Simulation summary

A Zn atom (bonded to 4 O; 3.08 Å from the defect) at interstitial H (charge +1; as a hydroxyl; nearest metals Ga at 2.2 Å, Ga at 2.4 Å, Zn at 2.5 Å, Zn at 2.7 Å and Zn at 2.9 Å) in non-crystalline Ga-Zn oxide of metal composition Ga:Zn = 1:2 was studied in LAK on r2SCAN geometries (remark: such values missed their lab check; a learned potential made the glass), where its ⁶⁷Zn quadrupole coupling C_Q (eQV_zz/h) equals 22.1 MHz.
A Zn atom (bonded to 5 O at 2.00 to 2.11 Å) in non-crystalline In-Zn oxide of metal composition In:Zn = 2:1 (melt-quench model no. 6, without defects) was studied in HSE06 on r2SCAN geometries (remark: such values missed their lab check; a learned potential made the glass), where its ⁶⁷Zn quadrupole coupling C_Q (eQV_zz/h) equals 11.8 MHz.
Within LAK on r2SCAN geometries, a Zn atom (bonded to 3 O; to 4 O without the defect; 2.09 Å from the defect) at an O vacancy with one H 3.4 Å away (charge +1; as H on metal; the missing O was bonded to 2 Ga and 1 Zn; the metals nearest to the vacant site are Ga at 1.7 Å, Ga at 2.0 Å, Zn at 2.1 Å, Ga at 3.3 Å and Zn at 3.4 Å) in non-crystalline Ga-Zn oxide of metal composition Ga:Zn = 2:1 (remark: such values missed their lab check; a learned potential made the glass) is found to have a ⁶⁷Zn quadrupole coupling C_Q (eQV_zz/h) of 53.4 MHz.
Within HSE06 on r2SCAN geometries, a Zn atom (bonded to 4 O at 1.94 to 2.05 Å) (the higher in coupling of 2 such) in amorphous In-Zn oxide (In:Zn = 1:5) (defect-free, quenched sample 3) (remark: such values missed their lab check; a learned potential made the glass) is found to have a ⁶⁷Zn quadrupole coupling C_Q (eQV_zz/h) of 17.1 MHz.